{"formula": "F6GeHg", "sg": "No. 148", "xc": "PBE0", "remark": "without LO-TO splitting", "ω_max(Γ) [cm⁻¹]": 645}
{"formula": "CuF6GaLi2", "sg": "No. 12", "xc": "PBEsol", "remark": "doubtful: two programs disagree under PBEsol", "lowest optical phonon frequency at Γ (imaginary shown as negative) [cm⁻¹]": 26.30}
{"formula": "HgZn2S3", "sg": "R3m", "xc": "MS0", "E_f [eV per atom]": -0.6}
{"formula": "MgGeP2", "sg": "I-42d", "case": "+0.8% uniaxial strain along [001]", "xc": "r²SCAN", "static dielectric constant ε_0": 11}
{"formula": "GaPtV", "sg": "No. 216", "case": "on the lattice of NbPtGa", "xc": "HSE06", "calculated lowest direct bandgap [eV]": 1.265}
{"formula": "BaC2Fe2", "sg": "No. 139", "case": "+3% biaxial strain in the (001) plane", "xc": "r²SCAN", "strain component in the direction normal to (001) [%]": -1.956}
{"formula": "BaIrTe", "sg": "No. 187", "xc": "PET-OMat-S (machine-learned potential)", "atomic volume [Å^3/atom]": 29}
{"formula": "MgSc2ZrO6", "sg": "R3", "xc": "GW (G0W0 from HSE06)", "calculated E_g [eV]": 7.1}
{"formula": "Nb2Co", "sg": "I4/mcm", "case": "+3% biaxial strain in the (110) plane", "xc": "HSE06", "remark": "without LO-TO splitting", "ω_max(Γ) [cm⁻¹]": 285}
{"formula": "AlGa2Sb3", "sg": "No. 119", "case": "+3.6% uniaxial strain along [100], other dimensions held", "xc": "HSE06", "calculated E_g [eV]": 0.8}
{"formula": "AlGaO8P2", "sg": "No. 5", "xc": "GAM", "highest Γ-point phonon frequency of the simulation cell [cm⁻¹]": 1189, "mixing energy relative to GaPO4 and AlPO4 in the C2221 structure [meV atom⁻¹]": -0.181}
{"formula": "ZnRh3", "sg": "I4/mmm", "xc": "PBEsol", "E_f [eV per atom]": -0.2}
{"formula": "Ba2CuIr", "sg": "No. 160", "case": "+0.75% biaxial strain in the (0001) plane", "xc": "HSE06", "atomic volume [Å^3/atom]": 36}
{"formula": "zinc-blende AlAs", "sg": "F-43m", "case": "-3% uniaxial strain along [110]", "expt.": "unstrained AlAs (cubic, F-43m): band gap 2.16 eV (indirect)", "xc": "RS-DDH", "calculated E_g [eV]": 1.9}
{"formula": "CoNiAg", "sg": "I4mm", "xc": "r²SCAN", "magnetic moment [Bohr magnetons per atom]": 0.8}
{"formula": "ClLi2LuO6", "sg": "No. 148", "case": "at 8 GPa", "xc": "AK13", "calculated E_g [eV]": 2.6}